DFT results

orthorhombic WTiO$_{5}$ (#25), lattice parameters set to HfWO$_{5}$ values by GGA-PBE (remark: doubtful) -> hole conductivity effective mass (directional harmonic mean) 2.548 m0
trigonal Mo$_{3}$WSe$_{3}$Te$_{5}$ (#156), under +2.25% shear between [1-100] and [0001] by rev-vdW-DF2 -> hole conductivity effective mass (directional harmonic mean) 2.606 m0, strain energy 0.694 meV/atom, τ$_{shear}$ 0.417 GPa
GaBP2 (P3m1) by r²SCAN -> hole conductivity effective mass (directional harmonic mean) 0.319 m0
W4S7Te (P3m1) by PBE+D3(BJ) -> hole conductivity effective mass (directional harmonic mean) 0.944 m0
Ga4AlP5 (Cm), -1% biaxial strain in the (001) plane by GGA-PBE -> hole conductivity effective mass (directional harmonic mean) 0.236 m0, strain energy 2.177 meV/atom, average in-plane normal stress (+ tensile, − compressive) -1.576 GPa
monoclinic SnGeSi$_{2}$O$_{8}$ (#6) by GGA-PBE -> hole conductivity effective mass (directional harmonic mean) 1.415 m0
trigonal ZnS (#156) by r²SCAN -> hole conductivity effective mass (directional harmonic mean) 0.419 m0; vs experiment: ZnS (phase not stated): hole mass = 0.59 m_e
orthorhombic BiSbO$_{4}$ (#65), lattice parameters set to BiVO$_{4}$ values by r²SCAN -> hole conductivity effective mass (directional harmonic mean) 0.674 m0